Computed values

AlGa2Li3S3O3 (P1, #1) / PBE+D3(BJ) (remark: doubtful: it includes the strain energy of another functional's geometry) / energy of mixing from Li3Ga2AlO6 and Li3Ga2AlS6 in the C2/m structure: 87.32 meV/atom